DFT results

C13H16Ru (P-1) (at 4 GPa) was studied in r²SCAN+D3(BJ), where its longest distance from Ru to its first shell of neighbours equals 2.235 Å and its change in volume equals -15.25 %.

Ru3Ga2B2 (Cmmm, #65) (+2.4% uniaxial strain parallel to [001]) was studied in r²SCAN, where its longest distance from Ru to its first shell of neighbours equals 2.554 Å and its mean transverse strain equals -0.832 %.